Calculated properties

Sb₂Ti₂V₂O₁₁ (space group C2/m, monoclinic) was studied in PBE+U, where its formation energy equals -2.5 eV per atom.

Within PBE+U, Gd₂ZnTiO₆ (space group P2₁/c, monoclinic) is found to have a net magnetic moment of 1.4 μB per atom.

AlNbO₄ (space group Cmmm, orthorhombic) was studied in DFT-PBE, where its lattice constant a equals 6.432 Å, its lattice constant b equals 6.585 Å, its lattice constant c equals 2.995 Å, its density equals 4.814 g/cm³, its mean distance to the nearest neighbour equals 1.959 Å and its shortest distance from Nb to its first shell of neighbours equals 1.981 Å.

VW₂NbS₈ (space group Pmm2, orthorhombic) (uniaxially strained by +2% along [100]) was studied in PBE+D3(BJ), where its volume equals 18 Å³ per atom.

In₃PAs₂ (space group I4̄m2, tetragonal) was studied in DFT-PBE, where its density equals 5.093 g/cm³, its mean distance to the nearest neighbour equals 2.637 Å, its lattice constant a equals 4.326 Å, its lattice constant c equals 18.31 Å and its mean distance from the In site to its 4 nearest neighbours equals 2.647 Å.

BaPI (space group Cc) (+0.8% biaxial strain in the (010) plane) was studied in PET-OMat-S (machine-learned potential), where its lowest optical phonon at the zone centre (negative if imaginary) equals 30.51 cm⁻¹.

Within GFN1-xTB (tight binding), GaAl₃P₃As (space group Cm, monoclinic) (under biaxial strain of +2% in the (001) plane) is found to have an energy relative to the unstrained cell of 6.027 meV/atom and a mean in-plane stress, positive in tension of 2.160 GPa.

HfZrTi₂O₈ (space group Pm, monoclinic) (uniaxially strained by -2% along [001]) was studied in DFT-PBEsol, where its lattice constant a equals 6.302 Å, its lattice constant b equals 3.907 Å, its lattice constant c equals 9.073 Å, its density equals 3.668 g/cm³, its mean distance to the nearest neighbour equals 1.883 Å and its shortest distance from Zr to its first shell of neighbours equals 1.963 Å.